DFT results

compound & space group & case & method & remark & result \\
\hline
uncovered (0001) face of ruthenium & - & surface Ru atom (bonded to 9 Ru, and to Cl of the adsorbate; level with the adsorbate-free surface's top heavy atom; one of 4 alike) beside intact adsorbed HfCp2Cl2, coverage 0.99 per nm² & r2SCAN ΔSCF on r2SCAN+rVV10 geometries & its lab check passed, but had no case like this; at best metastable, as a reacted form is lower & Ru 3d5/2 BE (vs. EF, one-point calibration to experiment) 279.70 eV; Ru 3d5/2 binding energy shift relative to the substrate peak -0.29 eV; Ru 3d5/2 CLS in the initial-state approximation, relative to the substrate peak -0.24 eV; final-state contribution to the Ru 3d5/2 core-level shift relative to the substrate peak -0.05 eV \\
the aqueous cleavage of the Si-N bond of Si(NHSiH3)2F-NHSiH3 (a cluster model of silicon nitride) by water (helped by H3PO4) & - & 3 further explicit waters, etchant at 1 mol/L, associative path & PBE0-D3(BJ)/SMD//B3LYP-D4 & this method missed its lab check & free energy ΔG at 25 °C of transition state 4 (formation of the Si-O bond) relative to the free reactants 33.8 kJ mol⁻¹; ΔG of adduct intermediate IM4 with respect to the separate reactants at 25 °C 12.0 kJ mol⁻¹; ΔG(TS5) vs. separated reactants (H transfer, 25 °C) 9.9 kJ mol⁻¹; relative free energy ΔG of the adduct IM5 at 25 °C (separated reactants taken as zero) 0.0 kJ mol⁻¹; Gibbs energy of the sixth transition state relative to the separated reactants (Si-O breaks and H transfer, 25 °C) 39.8 kJ/mol; INT6 adduct free energy at 25 °C referenced to infinitely separated reactants 12.9 kJ mol⁻¹ \\
slab model of the monoclinic HfO₂ (-111) surface (P21/c, free-standing, 4 cation layers) & - & bare & r2SCAN+rVV10 & not checked against measurements & σ_surf along the 6.69 Å cell vector (tension-positive convention) 3.92 N/m; surface stress f⊥ (perpendicular to the 6.69 Å cell edge, positive for tension) 2.43 N/m; absolute off-diagonal component of the surface stress tensor, with one axis along the 6.69 Å cell edge 0.10 N/m \\
AlN(10-10) with 1 ML NH₂ atop surface Al and 1 ML H atop surface N (one per site) & - & band of the Al-N stretch of NH2 bonded to Al (mixed with the rock of NH2 bonded to Al; motion of the slab's own bonds; the higher in wavenumber of 2 such; one mode per cell) at the reacting site before the step N-H* + Hf(NMe2)4 → N-Hf(NMe2)3* + HNMe2, 0.9 nm² cell & DFT-PBEsol & not checked against measurements & infrared band strength per cell for out-of-plane polarisation 0.8 km/mol \\
gas-phase reaction Al(CH3CH(CH3)O)(CH3)2 + Si(CH3)(OSiH3)3 → Al(CH3)3 + Si(OSiH3)3(OCH(CH3)2) & - & second reactant: a molecular model of a methyl; surface modeled: a low-k organosilicate & PBE0-D3(BJ)//ωB97X-D3(BJ) & not checked against measurements & ΔHr(T = 298 K) 33.4 kJ mol⁻¹ \\
hexagonal GaN & - & Ta atom occupying a Ga lattice site, charge +2, no free-carrier scattering, 1e20 defects/cm³, averaged over directions & HSE06 (partly with r2SCAN force constants) + T-matrix and Boltzmann transport & the same calculation in r2SCAN missed its lab check on dopants that give free carriers; the defect's scattering is probably a little low; from a small supercell, whose images affect the defect strongly & loss of lattice thermal conductivity (LTC) at room temperature 57 %; increase in thermal resistivity at room temperature 5.6 m K/kW \\
the gas-phase reaction BBr3(py) → BBr3 + pyridine & - & py: pyridine & ωB97M-V//PBE0-D3(BJ) & this method missed its lab check & BDE_298 122.2 kJ mol⁻¹; reaction Gibbs free energy at 298 K and 1 bar 72 kJ mol⁻¹; reaction Gibbs free energy at 500 K and 1 bar 35 kJ mol⁻¹; reaction Gibbs free energy at 700 K and 1 bar 0.0 kJ mol⁻¹ \\
a-TiO₂ (4.1 OH/nm²) & - & reaction O-H* + Ru(tmm)(CO)3 → O-Ru(CO)3(tmm·H)* (Ru(tmm)(CO)3 = tricarbonyl(trimethylenemethane)ruthenium) at a full inhibitor layer of bis(dimethylamino)dimethylsilane (bound by SiMe2(NMe2)2 + H* → SiC4H12N* + C2H7N; 2.0 per nm²), 1.46 nm² cell & HSE06-D3(BJ)//r2SCAN+rVV10 & not checked against measurements; an unconfirmed saddle; one patch of a glass that a learned potential made & transition-state level, with the zero of energy at the separated reactants 0.91 eV; activation barrier relative to the adsorbed state 1.58 eV; shift of the transition-state energy by the inhibitor, inhibited less uninhibited surface, each at its best site 0.69 eV \\
H-covered Si(001)-(2×1) having one P atom as the nearest non-bonded neighbour of the reaction site among equivalent top-layer sites & - & reaction H* + H* → H2(g) (recombinative desorption) at neighbouring atoms of two dimers in one row (Si-H and Si-H), no H on P, 2.36 nm² cell & r2SCAN+rVV10 & not checked against measurements & energy of reaction to the separated products 2.30 eV; reaction energy ΔE before by-product desorption, products adsorbed 2.26 eV; desorption energy of the gaseous product 0.04 eV \\
initially bare amorphous Al2O3, after adsorbing 9.9 HF per nm² & - & reaction HF(g) → HF(surface, split or whole), 1.11 nm² cell & RPBE//r2SCAN+rVV10 & not checked against measurements; a rebuilt layer, which a real surface needn't reach; one patch of a glass that a learned potential made; the slab may be too thin & average reaction energy from zero to this coverage -1.10 eV; ΔEr averaged over the coverage interval starting at 7.2 nm⁻² and ending at this coverage -0.97 eV \\
amorphous In-Ga-Zn oxide (In:Ga:Zn = 1:1:2) & - & O atom (neighbours Ga at 1.85 Å (which has 4 O), In at 2.08 Å (5 O), In at 2.19 Å (4 O); 3.57 Å from the defect) at an O vacancy (charge 0; the missing O was bonded to 1 In, 1 Ga and 2 Zn; nearest metals Zn at 1.6 Å, In at 1.9 Å, Zn at 2.3 Å, Ga at 2.5 Å and Zn at 3.2 Å) & HSE06 on r2SCAN geometries & such values missed their lab check; a learned potential made the glass; it may ionize in a larger cell; includes a lasting rearrangement of the glass & C_Q(¹⁷O) 4.65 MHz; asymmetry ηQ of the quadrupole coupling tensor 0.57 \\
zinc-blende Ge₀.₅Si₀.₅ & F-43m & Zn atom occupying a Ge lattice site, ordered model, charge -2, no free-carrier scattering, 1e20 defects/cm³ & PBEsol (partly with r2SCAN force constants) + T-matrix and Boltzmann transport & the same calculation in r2SCAN missed its lab check on dopants that give free carriers; the real, disordered material conducts heat much less well & average inverse relaxation time for phonon-defect scattering at 0.5 THz 0.0084 ns⁻¹; average inverse relaxation time for phonon-defect scattering at 1 THz 0.14 ns⁻¹; average inverse relaxation time for phonon-defect scattering at 1.5 THz 0.82 ns⁻¹; average inverse relaxation time for phonon-defect scattering at 2 THz 7.6 ns⁻¹; average inverse relaxation time for phonon-defect scattering at 3 THz 42 ns⁻¹; average inverse relaxation time for phonon-defect scattering at 4 THz 38 ns⁻¹ \\
gas-phase reaction GaMe2(OtBu) → GaMe2(OH) + Me2C=CH2 & - & - & PBE0-D3(BJ) & not checked against measurements & 298 K reaction enthalpy 60.9 kJ mol⁻¹; ΔS of reaction at T = 298 K and p = 1 bar 184 J/(mol K) \\
hydroxylated α-cristobalite SiO₂(101) with 4.9 single silanols per nm² & - & reaction O-Zr(C5H5)(NMe2)2* + H → O-Zr(C5H5)(NMe2)* + HNMe2 (ligand's removal by a hydrogen atom; following O-H* + ZrCp(NMe2)3 → O-Zr(C5H5)(NMe2)2* + HNMe2; the grafted Zr is bonded to one O of the surface), 1.63 nm² cell & HSE06-D3(BJ)//r2SCAN+rVV10 & not checked against measurements; the surface has already gained unpaired spins & adsorption energy before reaction (negative if bound) -0.44 eV \\
the gas-phase dissociative electron attachment e⁻ + MoO2Br2 → MoOBr2⁻ + O & - & - & PBE0-D3(BJ)//ωB97X-D3(BJ) & not checked against measurements & thermodynamic threshold energy at 0 K 3.78 eV \\
gaseous SnH2(C2H4) & - & name: (ethylene)dihydridotin & ωB97M-V//ωB97X-D3(BJ) & - & energy of the optimised cation relative to the vertically ionised molecule -0.47 eV \\
H2O adsorbed on Mo(110) precovered with 2.3 (Cp) per nm² & - & 1.75 nm² cell & optB88-vdW//rev-vdW-DF2 & the same calculation in rev-vdW-DF2 missed its lab check on clean surfaces & adsorption energy ΔE_ads (exothermic negative) -0.62 eV \\
bilayer α-In₂Se₃ with oppositely polarized layers (tetrahedral sides outward) sliding from AbBcA BaCcB into AbBcA CbAaC registry & - & under a vertical pressure of 8 GPa, sites lettered from the bottom, anions in capitals & DFT (LDA) & not checked against measurements; a layer's own planes slip at some shifts, so it may keep its form only by symmetry; the stacking is a saddle in r2SCAN+rVV10 once the layers' own planes may shear & in-plane lattice constant held at the single-layer value 3.982 Å \\
tetragonal (P42/nmc) phase of HfO₂ doped with Sc on 12.5% of cation sites, with 3.12% of the O sites vacant for charge compensation & - & clamped to the polar phase's (111) plane at +2% biaxial strain, in its own lowest orientation, one quasi-random Hf28Sc4O62 cell & r2SCAN+rVV10 & the tetragonal cell is distorted, and is tetragonal only on average & density 9.616 g/cc; effective frequency of the polar lattice vibrations 268 1/cm \\
dissociative electron ionisation of an isolated V(NH₂)₄ molecule into V(NH₂)₃⁺, neutral NH₂ and 2 outgoing electrons & - & - & B2GP-PLYP-D3(BJ)//ωB97X-D3(BJ) & not checked against measurements & thermodynamic threshold energy at 0 K 10.14 eV \\
W_2 cluster supported on a WS₂ monolayer & - & unreacted with the surface & HSE06+D3(BJ)//r2SCAN+rVV10 & the same calculation in r2SCAN+rVV10 missed its lab check; rests on an intact structure that is metastable against reacting with the surface & energy of the heaped or upright form less the flat-lying form 0.23 eV \\
gaseous OsH2⁻ & - & quartet, anion of: osmium dihydride & B2GP-PLYP-D3(BJ)//ωB97X-D3(BJ) & - & electronic energy of the S = 1/2 state relative to the S = 3/2 state 0.60 eV \\
diamond cubic Si & Fd-3m & N on Si's site, charge -1, atom: Si with 1 N at 1.83 Å and 3 Si at 2.35 to 2.43 Å, 1.8 Å from the defect & PBEsol ΔSCF on r2SCAN geometries & such values missed their lab check; one k-point can split like atoms by about 0.3 eV; the frozen core may make Si's shifts 10 to 20% too large & EB(Si 2p) − EB(Si 2p, perfect crystal) 0.56 eV \\
clean (111) facet of Cu & - & reaction Ru(EtCp)2 → C14H17Ru* + H* (by C-H scission; Ru(EtCp)2 = bis(ethylcyclopentadienyl)ruthenium) at a full inhibitor layer of aniline (bound by aniline → C6H6N* + ½ H2; 5.4 per nm²), less one molecule per cell,, 1.48 nm² cell, gas at 10 Pa & transition-state theory on rev-vdW-DF2//r2SCAN+rVV10 & not checked against measurements; assumes that the H is carried off; with estimated vibrations & log10 of the net turnover frequency in s⁻¹ at 150 °C, neglecting competing reactions -21.2; log10 of the net turnover frequency in s⁻¹ at 250 °C, neglecting competing reactions -17.3; log10 of the net turnover frequency in s⁻¹ at 350 °C, neglecting competing reactions -14.5 \\